Computed values

compound & symmetry & case & theory & remark & result \\
\hline
Sr2Ag2PBi & P3m1 & (11-20) surface, 4.6 Å film & N12 & doubtful: it includes the strain energy of another functional's geometry & γ$_{surf}$ 0.48 J m-2 \\
V3Al & Pm-3n & Ru substituting for Al, 1 in 8 & GGA-PBEsol & - & DOS within ~0.4 eV of E$_{F}$ 1.321 states/eV per atom; net spin magnetization integrated over the cell 0.000 μB; largest on-site spin moment 0.000 μB \\
PbGe2Br6 & - & neutral Br vacancy (next to 2 Ge and 1 Pb) in a sheet, 27-atom cell & DFT-LDA & - & vacuum work function 4.98 eV \\
(1 0 0) MgZn$_{2}$S$_{3}$ surface & Cmc2$_{1}$ & 5.8 Å thick film & r²SCAN & - & electron affinity 3.14 eV \\
Ga$_{5}$AlAs$_{6}$ & P31m & neutral arsenic-site vacancy (site 1 of 3), 36-atom supercell, referenced to the pure elements & DFT-LDA & doubtful: it includes the strain energy of another functional's geometry & E$_{f}$ 3.49 eV \\
YHSe$_{2}$ & - & neutral selenium-site vacancy (4-fold site) in a sheet, calculated in a cell of 32 atoms & r²SCAN+D3(BJ)-ATM & doubtful & electron affinity 4.07 eV \\
Cu$_{4}$In$_{2}$SnSb & Pm & - & HSE & - & formation energy per atom 0.01 eV atom⁻¹ \\
(0 1 0) Ag$_{2}$CdSiS$_{3}$Te surface & Cm & 11.8 Å thick film & HSE & - & γ$_{surf}$ 0.29 J m-2 \\
(11$\bar{2}$0) Sr$_{2}$PdZn surface & R3m & 8.8 Å thick film & r²SCAN & - & calculated bandgap energy 0.00 eV \\
Cs$_{2}$CaH$_{4}$ & I4/mmm & neutral hydrogen-site vacancy (1-fold site), calculated in a cell of 35 atoms & r²SCAN & - & calculated max. energy gap near E$_{F}$ 2.498 eV; calculated HOMO-LUMO gap 0.833 eV \\
(11$\bar{2}$0) BaPd$_{2}$Ge surface & R$\bar{3}$m & 13.1 Å thick film & optB88-vdW & doubtful: it includes the strain energy of another functional's geometry & γ$_{surf}$ 0.96 J m-2 \\
Ir7NiGe4 & C2/m & - & N12 & doubtful: it includes the strain energy of another functional's geometry & formation energy per atom -0.24 eV atom⁻¹ \\
(0 1 0) Pt$_{5}$NiGe$_{3}$ surface & Amm2 & 5.8 Å thick film & r²SCAN+rVV10 & - & DOS within ~0.2 eV of E$_{F}$ 0.510 states/eV per atom \\
Ti$_{5}$Ru & P4/mmm & - & SevenNet-0 (machine-learned potential) & doubtful: it relaxed to a cell whose proportions differ from the given one's by over 8% & Hill shear modulus 21.59 GPa; Hill-averaged Young's modulus 60.74 GPa; elastic stiffness constant C$_{11}$ 153.5 GPa; elastic stiffness constant C$_{12}$ 112.0 GPa; elastic stiffness constant C$_{13}$ 101.2 GPa; elastic stiffness constant C$_{33}$ 102.0 GPa \\
MgMn2Rh3 & P4/mmm & (110) surface, 8.5 Å film & GGA-PBEsol & - & vacuum work function 4.50 eV \\
Zr$_{2}$CuZn$_{6}$ & - & slab model of the (0001) surface, about 11 Å thick, orientation given in the ordered crystal's axes, with mercury in place of the outermost zinc & GGA-PBEsol & - & mean nearest-neighbour distance 2.593 angstrom; separation of the outermost nuclei along the surface normal 9.863 angstrom; substituent–host NN distance in the slab 2.708 angstrom \\
Cu3CoSe4 & P-43m & - & MACE-MPA-0 (machine-learned potential) & - & Hill shear modulus 14.33 GPa; Hill-averaged Young's modulus 36.21 GPa; elastic stiffness constant C$_{11}$ 39.67 GPa; elastic stiffness constant C$_{12}$ 18.44 GPa; elastic stiffness constant C$_{44}$ 17.52 GPa; Poisson's ratio (Hill) 0.264 \\
(1 1 0) LaNb$_{2}$O$_{6}$ surface & C2/m & 3.7 Å thick film & r²SCAN & - & vacuum work function 3.30 eV \\
(0 0 1) Li$_{9}$BiSb$_{2}$ surface & Immm & 13.9 Å thick film & HSE & - & γ$_{surf}$ 0.56 J m-2 \\
Sr2TcO4 & I4/mmm & (001) surface, 19.2 Å film & SevenNet-l3i5 (machine-learned potential) & - & γ$_{surf}$ 0.62 J m-2 \\
δ-phase Y$_{4}$Zr$_{3}$O$_{12}$ & - & - & HSE & - & formation energy per atom -3.68 eV atom⁻¹ \\
BaZn$_{3}$P$_{3}$ & Pm$\bar{3}$n & magnesium-on-zinc substitution, on 1 of 12 sublattice sites & BEEF-vdW & doubtful: it includes the strain energy of another functional's geometry & substitution energy -0.41 eV \\
Cs3Y3Zn3BiSe8 & P1 & close pair & GGA-PBEsol & doubtful & pair interaction energy (negative = attractive) -1.111 eV \\
In$_{7}$GaSe$_{6}$S$_{2}$ & P1 & - & HISS & - & calculated max. energy gap near E$_{F}$ 1.628 eV; calculated HOMO-LUMO gap 1.628 eV \\
(1 0 1) tetragonal U$_{3}$Si surface & - & 9.7 Å thick film & r²SCAN & - & mean nearest-neighbour distance 2.740 angstrom; separation of the film's two opposite outermost atomic planes 7.668 angstrom; separation of the closest pair of atoms 2.635 angstrom \\
Pb$_{4}$SnS$_{4}$Se & C2/m & neutral tin on the lead site (next to 6 S), calculated in a cell of 30 atoms & r²SCAN & doubtful: the cells may differ in a second way, such as a distortion that only some of them made, so their differences needn't come from the stated change & calculated max. energy gap near E$_{F}$ 0.509 eV; calculated HOMO-LUMO gap 0.509 eV \\
AuAlS$_{2}$ & Ibam & mercury-on-aluminum substitution, on 1 of 8 sublattice sites & PET-OMat-S+D3(BJ) (machine-learned potential) & - & substitution energy 2.98 eV \\
IrNi$_{5}$Zn$_{4}$ & P4/mmm & - & PET-OMat-S (machine-learned potential) & - & elastic stiffness constant C$_{44}$ 110.2 GPa; Poisson's ratio (Hill) 0.307; longitudinal wave velocity of the polycrystalline aggregate 5.073 km/s; v$_{t}$ (polycrystal) 2.677 km/s; elastic Debye temperature θ$_{D}$ 387.5 K \\
Si7C5Ge2 & Imm2 & neutral Si interstitial, 28-atom cell & optB88-vdW & - & DOS within ~0.4 eV of E$_{F}$ 0.125 states/eV per atom \\
CaScTiPt2 & I-4m2 & Ta substituting for Sc, 1 in 5 & HISS & - & DOS within ~0.4 eV of E$_{F}$ 0.515 states/eV per atom \\
(0 1 0) Na$_{3}$LiWO$_{5}$ surface & P$\bar{1}$ & 11.4 Å thick film & GAM & - & ionisation energy 4.21 eV \\
YbPdPb & P-62m & (10-10) surface, 6.8 Å film & GGA-PBEsol & - & vacuum work function 3.37 eV \\